DFT results

| Compound | Symmetry | System | Theory | Remark | Result |
|---|---|---|---|---|---|
| wurtzite AlN | P63mc | Zn on Al's site next to interstitial H, charge +1, spin 1/2, about Cs symmetry | DD-PBE0 on HSE06 geometries | - | total spin population on the Al atoms 0.00 electrons; total spin population on the H atoms 0.00 electrons; total spin population on the N atoms 0.95 electrons; total spin population on the Zn atoms 0.06 electrons |
| α-Al2O3 | R-3c | F on O's site next to Y on Al's site, charge 0, spin 1/2, about C1 symmetry | r²SCAN on HSE06 geometries | this charge is never the stable one | total spin population on the Al atoms 0.33 electrons; total spin population on the F atoms 0.11 electrons; total spin population on the O atoms 0.24 electrons; total spin population on the Y atoms 0.31 electrons |
| monoclinic hafnium dioxide | - | Al substituting for Hf next to Nb substituting for Hf, q = -1, S = 1/2, approximately C1 symmetry | PBEsol on HSE06 geometries | - | total spin population on the Al atoms 0.00 electrons; total spin population on the Hf atoms 0.10 electrons; total spin population on the Nb atoms 0.67 electrons; total spin population on the O atoms 0.24 electrons |